DFT results

formula	space group	case	theory	remark	result
W2CoAg	Pmm2, #25	-	vdW-DF	-	density of states within about 0.2 eV of the Fermi level 0.836 states/eV per atom; mean Fermi velocity 3.264 10⁵ m/s
SrCu2O3	Cmmm, #65	+3.6% shear strain between [001] and [010]	PBEsol	-	density of states within about 0.2 eV of the Fermi level 0.312 states/eV per atom; energy relative to the unstrained cell 0.993 meV/atom; shear stress 0.674 GPa
Rh7Al	Fm-3m, #225	-	N12	-	density of states within about 0.2 eV of the Fermi level 1.035 states/eV per atom
CaCuO2	P4/mmm, #123	-	HSE06	-	density of states within about 0.2 eV of the Fermi level 0.139 states/eV per atom
Ti2PdAg	Fm-3m, #225	-	r²SCAN-L	-	density of states within about 0.2 eV of the Fermi level 1.177 states/eV per atom; mean Fermi velocity 2.624 10⁵ m/s; spin polarisation near the Fermi level 34.29 %; largest spin moment on one atom 0.780 μB
LaRhP	P63/mmc, #194	-	HSE06	-	density of states within about 0.2 eV of the Fermi level 0.554 states/eV per atom
Rh5TlAl4	P4/mmm, #123	+1.2% shear strain between [100] and [001]	PBEsol	-	density of states within about 0.2 eV of the Fermi level 0.269 states/eV per atom; energy relative to the unstrained cell 0.368 meV/atom; shear stress 0.690 GPa
YPdAs2	P4/nmm, #129	-	HISS	-	density of states within about 0.2 eV of the Fermi level 0.563 states/eV per atom
Ru2Al3	I4/mmm, #139	at 2.5 GPa	r2SCAN	-	density of states within about 0.2 eV of the Fermi level 0.228 states/eV per atom
anti-rutile Ti2N	-	+1.2% biaxial strain in the (100) plane	rVV10	-	density of states within about 0.2 eV of the Fermi level 0.511 states/eV per atom; energy relative to the unstrained cell 3.528 meV/atom; mean in-plane stress, positive in tension 3.752 GPa
W2Ir3Co3	Pm	-	PBEsol	-	density of states within about 0.2 eV of the Fermi level 0.751 states/eV per atom; spin polarisation near the Fermi level 5.88 %; largest spin moment on one atom 0.541 μB
Sr2Pt4AgSb3	P-4m2	-3% uniaxial strain along [001]	WC	doubtful	density of states within about 0.2 eV of the Fermi level 0.371 states/eV per atom